Simulation summary

Calculations on the cleavage of the Si–H bond in SiH(SiH$_{3}$)F-H (Si cluster model) by aqueous OH⁻ (associative pathway, 3 additional explicit waters, etchant concentration 1 mol/L) with PBE0-D3(BJ)/SMD//B3LYP-D4 (remark: this method missed its lab check; another path, with a much lower barrier, may be taken instead; rough, as its top isn't a saddle) yield a largest free energy barrier at 25 °C measured from the reactants or any preceding minimum of 32.6 kJ mol⁻¹ and a log10(k$_{Eyring}$/s⁻¹) per bond at 25 °C with 1 mol/L etchant of 7.1.
With PBEsol, we obtain for a 5-atom Nb cluster on graphene (lowest form found, unreacted with the surface) (remark: the same calculation in r2SCAN+rVV10 missed its lab check) a per-atom dissociation energy of the supported cluster into isolated adatoms of 3.05 eV, an energy to remove one atom from the cluster as an isolated adatom of 4.42 eV, an excess energy per atom relative to the bulk metal of 2.66 eV and a splitting energy into 3-atom + 2-atom adsorbed clusters of 4.84 eV.
Calculations on a bilayer of H-WSTe (S-W-Te from the bottom) on H-WSTe (Te-W-S from the bottom) sliding from AbA BaB to AbA CbC stacking (sites lettered from the bottom, anions in capitals) with r2SCAN+rVV10 (remark: not checked against measurements) yield an interlayer τ$_{max}$ (sliding from AbA BaB) of 386 MPa.
Calculations on Cl diffusion along the Cu(111)/O-terminated α-quartz SiO$_{2}$(0001) coincidence interface (near-coincidence 4:1 cell, rotated through 0°, SiO$_{2}$ layer under 2.8% and 2.8% in-plane strain) with RPBE (remark: the same calculation in r2SCAN missed its lab check; an idealized interface) yield an E$_{m}$ of the substitutional Cl–Cu vacancy pair along [$\bar{1}$01] of 1.49 eV and an E$_{m}$ of the substitutional Cl–Cu vacancy pair along [1$\bar{2}$1] of 1.49 eV.
Calculations on the point defect Gd$_\text{Si}$ in β-Si$_{3}$N$_{4}$ with G0W0 from r2SCAN + r2SCAN relaxation energies (remark: the carriers may be the host's own; a charge may not be stable; an unsure finite-size correction; the host's gap may be too narrow; not converged with the cell's size; not checked against measurements; 4f levels left out) yield a (3-/1-) transition level above the valence band of 6.17 eV.
With r²SCAN, we obtain for the point defect Mo$_\text{Al}$ in AlN (overall spin moment 0 μB when the defect charge is +3, 1 μB when it is +2) (remark: such values missed their lab check) a spectral width of the emission at T = 0 K (e⁻ capture, initial q = +3) of 0.56 eV.
With r2SCAN on HSE06 geometries, we obtain for the point defect As$_\text{In}$ in InP (charge +1, spin 1/2, about Td symmetry, nucleus: In with 4 P at 2.55 to 2.56 Å, 4.93 Å from the atom with the most spin, mean of 6 alike) (remark: the isotropic part lacks core polarization; in a test radical the isotropic part was over 25% off the all-electron value) an isotropic hyperfine coupling constant a$_{iso}$ for ¹¹⁵In of 4.29 MHz and a ¹¹⁵In dipolar hyperfine coupling T (A∥ = A$_{iso}$ + 2T) of 0.12 MHz.
With r2SCAN+rVV10, we obtain for the point defect Au$_\text{i}$ in In$_{4}$AsP$_{3}$ [P$\bar{4}$3m] (ordered alloy) a Q$_{Bader}$(Au), q = +1 of -0.29 e.
With ωB97M-V//ωB97X-D3(BJ), we obtain for the gas-phase dissociation MnCp(CO)(PF3)⁺ → Mn(CO)(PF3) + Cp⁺ (remark: not checked against measurements; a ground state's spin is unsure) a fragmentation energy at 0 K of 5.69 eV.
Calculations on Cr on Hf's site in HfZrO4 [Pc] (polar orthorhombic phase, Hf and Zr in alternate (001) planes, charge -2, spin 2, about C1 symmetry, nucleus: O with 1 Hf at 2.04 Å and 2 Zr at 2.04 to 2.14 Å, 2.66 Å from the atom with the most spin) with r2SCAN on HSE06 geometries (remark: in a test radical the isotropic part was over 25% off the all-electron value) yield an isotropic part of the ¹⁷O hyperfine tensor of -6.49 MHz and an A$_{dip}$(¹⁷O) (A∥ = A$_{iso}$ + 2A_dip) of -0.80 MHz.
With r²SCAN, we obtain for an O atom (bonded to 2 In and 1 Ga; 3.74 Å from the defect) at interstitial H (charge -1; as a hydroxyl; nearest metals Ga at 2.5 Å, Ga at 2.5 Å, Ga at 2.7 Å, Ga at 2.9 Å and Zn at 2.9 Å) in a-InGaZnO (In:Ga:Zn = 1:4:1) (remark: such values missed their lab check; a learned potential made the glass; metals trap two of the electrons, and in HSE06 such forms are almost never as stable as charge +1; includes a lasting rearrangement of the glass) an electric quadrupole coupling constant C_Q of the O-17 nucleus of 6.17 MHz and an EFG asymmetry parameter η of 0.30.
Calculations on a C atom (in C12H30MoN4; bonded to 3 H and N; one of 4 alike) of reacted Mo(NtBu)2(NMe2)2 (split into C10H24MoN3 (on W) and C2H6N (on W)) on bare W(110) (coverage 0.67 per nm²) with r2SCAN ΔSCF on r2SCAN+rVV10 geometries (remark: its lab check passed, but had no case like this; other products may be lower) yield a binding energy of the C 1s photoemission line (zero at the Fermi level, calibrated using one measured line) of 285.16 eV.
With optB88-vdW//rev-vdW-DF2, we obtain for Al(C$_{2}$H$_{5}$)$_{2}$ on η2-CuAl(001), Al/Cu termination, axes chosen so that b < c < a (remark: the same calculation in rev-vdW-DF2 missed its lab check) a formation energy relative to Al(s), CH$_{4}$(g) and H$_{2}$(g) of 1.69 eV.
Calculations on the gas-phase protolysis MoCl3F + HF → MoCl2F2 + HCl with CCSD(T)//ωB97X-D3(BJ) (remark: the same calculation in ωB97M-V missed its lab check on activation energies; its basis overbinds saddles with such heavy atoms, so the barrier is probably too low) yield an enthalpy barrier at 298 K with respect to the free reactants on the triplet potential energy surface of 40.4 kJ mol⁻¹.
With rev-vdW-DF2, we obtain for an ordered monolayer of the silanetriol C12H25F3O3Si (O-H* + R-Si(OH)3 → O-Si(OH)2R* + H2O, R = 12,12,12-trifluorododecyl) on 4H-polytype SiC(0001) with every topmost Si atom bearing one OH (3.49 molecules/nm², 2 per cell) (remark: on the hexagonally stacked one of this polytype's two terraces; the silanes aren't cross-linked) a number of gauche dihedrals in the tail chains of 0 per cell, a number of adsorbate–surface bonds averaged over the molecules of 1 per molecule and an average Si–O bond length (molecule–surface) of 1.67 Å.
With PBE0-D3(BJ)/SMD//B3LYP-D4, we obtain for aqueous Hf-O scission with H$_{2}$SO$_{4}$ as the etching species (Hf(OH)$_{3}$-OHf(OH)$_{3}$ cluster for HfO$_{2}$) (3 additional explicit water molecules, 1 M preassociated etchant, incoming ligand binds to the metal first) (remark: this method missed its lab check; includes the metal's uptake of water; the metal may hold too few waters; forms with a further bridge, which can be much lower, were left out) a free energy of the Hf–O bond-forming transition state TS1 relative to the isolated reactants at 25 °C of -109.6 kJ mol⁻¹.
Calculations on N on O's site next to a vacancy of O in beta-Ga2O3 [C2/m] (on the O site with 3 Ga neighbours at a mean 1.91 Å and the O site with 4 Ga neighbours at a mean 2.01 Å, net spin 0 μB at charge +1 and 1 μB at charge 0, in a metastable form at charge +1) with DD-r2SCAN (remark: one charge is never the lowest (negative U); one vibration describes it poorly; such values missed their lab check) yield a S$_{HR}$ in charge state +1, from the geometry of charge state 0 of 100, an effective phonon energy ħΩ in charge state +1, along the +1/0 configuration coordinate of 17 meV and an effective phonon energy ħΩ in charge state 0, along the +1/0 configuration coordinate of 24 meV.
Calculations on the point defect N$_\text{O}$ in anatase (TiO$_{2}$) (spin magnetic moments of 1 and 0 μB in charge states +6 and +5, respectively, metastable in charge state +6) with r²SCAN (remark: it has rearranged away from the named sites; one charge is never the lowest (negative U); an unsure charge correction; the carrier changes its orbital on the way; one charge would lose its carrier to a band; such barriers missed their lab check, and real ones can be far lower) yield a height of the crossing point above the initial-state minimum in the configuration coordinate diagram, electron capture at q = +6 of 0.48 eV.
With HSE06, we obtain for the point defect La$_\text{Al}$ in α-Al$_{2}$O$_{3}$ [R$\bar{3}$c] (overall spin moment 2 μB when the defect charge is +2, 1 μB when it is +1) a generalised configuration coordinate offset ΔQ between the +2 and +1 charge states of 1.87 amu^½ Å and a largest atomic displacement between the +2 and +1 charge states of 0.18 Å.
Calculations on an O atom (bonded to 2 Si at 1.65 to 1.67 Å with an angle of 138°; 2.4 Å from the defect's centre; 0.1 Å into the Si0.75Ge0.25 from the Si0.75Ge0.25/SiO2 interface at the channel's upper face) at a Si dangling bond (backed by one Ge, one O and one Si) with added Br (charge 0; 0.2 Å into the Si0.75Ge0.25 from the Si0.75Ge0.25/SiO2 interface at the channel's upper face) in a stack of HfO$_{2}$ with an interfacial layer of SiO$_{2}$ on Si$_{0.75}$Ge$_{0.25}$(001) strained to match silicon with r2SCAN ΔSCF on HSE06 geometries (remark: atoms' shifts narrowly missed their lab check; one small model of the interface; the alloy is an ordered stand-in) yield an O 1s core-level shift (CLS) referenced to the same atom in the defect-free cell of 0.16 eV.
With r²SCAN, we obtain for the recoil ejection of Cl from the surface of 9.7 nm⁻² geminal-silanol α-quartz SiO$_{2}$(0001) modified by 4.2 nm⁻² HCl (kick along the outward normal to the Cl atom, which has no covalent bonds to the surface and lies 1.03 Å below the highest atom, 1.44 nm² cell at 0 K) (remark: on a coarse k-mesh that may miss the band edges) a calculated VBM–CBM gap of the slab before the recoil kick of 5.86 eV.
With RPBE//rev-vdW-DF2, we obtain for bond scission in adsorbed SiH$_{2}$CH$_{3}$ yielding SiHCH$_{3}$* + H* on the Ni/Si termination of NiSi(010) (Miller indices for b < a < c) (remark: a bond is so stretched that an adsorbate may be little more than its pieces; the path may not begin at the reactant's pose; no saddle, as the path falls straight to the products) a ΔE$_{max}$ of the proposed path vs. adsorbed reactant of 0.09 eV.
Calculations on brittle cleavage parallel to the (001) crystallographic plane of Cu$_{3}$Sn [Pmmn] (D0ₐ-type (b < c < a), symmetric Sn termination, cut across a 1.51 Å interplanar gap) with r²SCAN yield a cohesive stress at a rigid separation of 1.05 Å of 9.11 GPa, a cohesive stress at a rigid separation of 1.4 Å of 6.40 GPa, a cohesive stress at a rigid separation of 1.9 Å of 4.08 GPa, a cohesive stress at a rigid separation of 2.6 Å of 1.70 GPa and a cohesive stress at a rigid separation of 3.6 Å of 0.57 GPa.
With PBEsol, we obtain for the [011]-oriented step edge on the (100) face of Pt [Fm$\bar{3}$m] (no reconstruction, monolayer-high, from the (5 $\bar{1}$ 1) vicinal surface with 6.9 Å wide terraces) (remark: the same calculation in r2SCAN+rVV10 missed its lab check; not converged with the slab's thickness or the k-mesh) a step energy per repeat unit along the edge of 54 meV and a step energy per unit length of 19.5 meV/Å.
With r²SCAN, we obtain for an H atom (of a hydroxyl; nearest O at 0.975 and 1.91 Å; its O has Ga at 2.12 Å (which has 5 O), In at 2.15 Å (5 O), In at 2.27 Å (6 O)) at interstitial H (charge -1; as a hydroxyl; nearest metals In at 2.4 Å, Ga at 2.5 Å, In at 2.8 Å, In at 2.8 Å and In at 3.2 Å) in a-InGaZnO (In:Ga:Zn = 2:1:1) (remark: such values missed their lab check, which had only other elements; a learned potential made the glass; it may ionize in a larger cell; metals trap two of the electrons, and in HSE06 such forms are almost never as stable as charge +1; includes a lasting rearrangement of the glass) a C_Q(²H) of 0.265 MHz and an EFG asymmetry parameter η of 0.03.
With r2SCAN ΔSCF, we obtain for an O atom (neighbours Zn at 1.84 Å (which has 4 O), Zn at 1.88 Å (4 O), Zn at 1.89 Å (4 O); 3.46 Å from the defect) at an O vacancy holding one H (charge -1; as H on metal; the missing O was bonded to 4 Zn; nearest metals Zn at 1.6 Å, Zn at 1.8 Å, Zn at 2.1 Å, Zn at 2.3 Å and Zn at 3.1 Å) in a-GaZnO (Ga:Zn = 1:5) (remark: not checked against measurements; a learned potential made the glass; it may ionize in a larger cell; metals trap two of the electrons, and in HSE06 such forms are almost never as stable as charge +1; without the cell's charged background, about 0.2 eV higher per unit of positive charge) an O 1s core-level binding energy shift relative to the O average in the defect-free film of -0.73 eV.
With r²SCAN, we obtain for the point defect H$_\text{i}$ in zinc-blende ZnS (charge +1, C3v symmetry, local vibrational mode: the 3rd highest of 4 found about its light atoms, 2-fold degenerate, in a phonon gap) (remark: less sure, as it changed much with one k-point) a fraction of the mode's kinetic energy on one S atom 1.34 Å from the defect H atom of 0.56, a fractional contribution of the defect's hydrogen atom to the kinetic energy of the mode of 0.10, a mode kinetic energy fraction on the top contributor of 3 nearby Zn atoms of 0.07, a modal KE fraction (nearby Zn, 2nd highest value of 3) of 0.07 and a normalised kinetic energy distribution (KED) weight of the Zn atom contributing 3rd most to the mode out of 3 nearby of 0.06.
Calculations on the N$_\text{O}$-V$_\text{O}$ associate in bixbyite In$_{2}$O$_{3}$ [Ia$\bar{3}$] (spin magnetic moments of 1 and 0 μB in charge states +2 and +1, respectively, metastable in charge state +1) with r²SCAN (remark: one charge is never the lowest (negative U); this method missed its lab check) yield a (1+/2+) double donor level above the valence band of 0.53 eV and a (1+/2+) double donor level below the conduction band of 1.13 eV.
With G0W0@ωB97X-D3(BJ)//ωB97X-D3(BJ), we obtain for gaseous WH2Cl2 (name: dichlorodihydridotungsten) (remark: not checked against measurements) a binding energy of occupied level 13, counted from the highest, with levels of like energy grouped of 14.4 eV and a binding energy of occupied level 14, counted from the highest, with levels of like energy grouped of 25.2 eV.
With harmonic transition-state theory on RPBE//rev-vdW-DF2, we obtain for the elementary step CH$_{3}$CH$_{2}$OH* → CH$_{2}$CH$_{2}$OH* + H* on Rh(111) precovered with 1.9 cyclopentadienyl groups per nm² (supercell area of 1.57 nm²) a log10 of the backward rate constant in site⁻¹ s⁻¹ at 300 °C and unit coverages of 7.8.
Calculations on the reaction Si-O + HF → Si-F + H-O of one molecule with one Si-O bond in amorphous Na2Si2O5 (lowest found in a search over such bonds) with r2SCAN+rVV10 (remark: this method missed its lab check on reaction energies; a learned potential made the glass; the search is unsure in glasses with a metal; the attacked bond doesn't fully break) yield an E(product) − E(empty glass) − E(free molecule) of -1.46 eV.
Calculations on substitutional F on the O site in amorphous Ga-Zn-O (Ga:Zn = 2:1) (mean over 6 sites with 1 Ga + 1 Zn around the defect's anion) with HSE06 (remark: a learned potential made the glass; not checked against measurements; a lower hop is often missed; one hop doesn't show how mobile it is) yield a lowest single-hop migration barrier of F, charge +1 of 1.60 eV.